Computed values

When a Pb_Bi center in Bi2Se3O10 (#15) (1 in 4) is calculated with LAK, the cell spin magnetic moment is 1 μB and the max. atomic spin moment m_s is 0.283 μB.
We ran rMS-RPBEl on a Vac_N[0] center in Al2In2NP3 (#156) (32-atom cell) (remark: doubtful: the moment doesn't fit the electron count, so bands are partly filled on this k-mesh) and found that its cell spin magnetic moment is 0.786 μB and its max. atomic spin moment m_s is 0.065 μB.
When Si substituting for N in Sr2H3NO6 (P-62m) (16.7% Si) is calculated with GGA-PBEsol, the cell spin magnetic moment is 0.998 μB and the max. atomic spin moment m_s is 0.032 μB.
We ran GGA-PBEsol on a Cd_Al center in NbTiAlO6 (#9) (1 in 4) and found that its cell spin magnetic moment is 1 μB and its max. atomic spin moment m_s is 0.529 μB.
When a Cd_B center in CsBC4N4 (#15) (1 in 4) is calculated with LDA, the cell spin magnetic moment is 1 μB and the max. atomic spin moment m_s is 0.152 μB.
When a Vac_In[0] center (site 1 of 2) in GaInN2 (#9) (32-atom cell) is calculated with LDA, the cell spin magnetic moment is 2.957 μB and the max. atomic spin moment m_s is 0.601 μB.
We ran LDA on a Sc_Zn center in wurtz-stannite copper zinc silicon sulfide (1 in 4) (remark: doubtful: the moment doesn't fit the electron count, so bands are partly filled on this k-mesh) and found that its cell spin magnetic moment is 0.870 μB and its max. atomic spin moment m_s is 0.412 μB.
We ran LAK on a Vac_As[0] center (site 5 of 5) in In8P3As5 (#160) (48-atom cell) (remark: doubtful) and found that its cell spin magnetic moment is 0.333 μB and its max. atomic spin moment m_s is 0.079 μB.